DFT results

PET-OMat-S+D3(BJ) (machine-learned potential) gives cubic Ca6N2SbAs (Fm-3m, no. 225) a Voigt–Reuss–Hill shear modulus of 56.19 GPa, a Hill-averaged Young's modulus of 130.3 GPa, a largest normal-mode wavenumber at the simulation cell's Brillouin-zone center of 459.3 cm⁻¹ and an excess enthalpy over a mechanical mixture of Pm-3m Ca3NSb and Pm-3m Ca3NAs of 5.426 meV/atom.
DFT (PBE) gives a Ti-for-Al substitution (Ti_Al) (next to 1 As and 3 P) in triclinic ordered Ga0.25Al0.75P0.5As0.5 (P1, no. 1) (1 in 12) a net magnetic moment of the simulation cell (spin only) of 1 μ_B and a highest spin moment of any atom of 1.028 μ_B.
revPBE predicts that a B20 cobalt monosilicide(001) slab (4.4 Å film) (remark: doubtful: it includes the strain energy of another functional's geometry) has a surface energy per unit area of 1.7 J/m2.
r2SCAN meta-GGA gives a neutral Nb vacancy in TaNbC2 (P4/mmm) (32-atom cell, from the pure elements) (remark: doubtful) a defect formation enthalpy ΔHf of 4.1 eV.
DFT (PBEsol) gives monoclinic ordered Ta0.25Nb0.75P (C2, no. 5) (remark: doubtful: it includes the strain energy of another functional's geometry) an excess enthalpy over a mechanical mixture of I41md NbP and I41md TaP of -1.291 meV/atom.
DFT-LDA gives a Cl-for-S substitution (Cl_S) in trigonal ordered PtS0.5Se1.5 (P3m1, no. 156) (1 in 4) (remark: doubtful: it includes the strain energy of another functional's geometry) a ΔE_sub of 0.4 eV.
PET-OMAD-S (machine-learned potential) gives InPbTe2 (R-3m) a bulk modulus of 44 GPa.
DFT (PBE) gives an In-for-Co substitution (In_Co) in spherocobaltite (cobalt(II) carbonate) (1 in 8) (remark: not the ground state) a net magnetic moment of the simulation cell (spin only) of 20 μ_B and a highest spin moment of any atom of 2.453 μ_B.
DFT (PBEsol) gives a (110)-oriented film of Hf-Ru compound HfRu (about 9 Å thick, with Ti for the outermost Hf) a ⟨dNN⟩ of 2.619 Å, a thickness between the outermost atoms of 6.514 Å and a separation between a replacement atom and the closest atom in the rest of the thin film of 2.628 Å.
SCAN predicts that a B-for-C substitution (B_C) (site 1 of 2) in rhombohedral ordered Si2.5GeSn0.5C (R3m, no. 160) (25% B) has a mean density of states in a window of roughly ±0.4 eV centred on EF of 0.189 states/eV per atom.
DFT-LDA predicts that monoclinic ordered HfS0.5Se1.5 (Pm, no. 6) has a reciprocal of the direction-averaged inverse hole effective mass of 0.237 mₑ.
DFT-LDA predicts that an alpha-BiLi(110) slab (11.8 Å film) has a mean density of states in a window of roughly ±0.2 eV centred on EF of 0.381 states/eV per atom.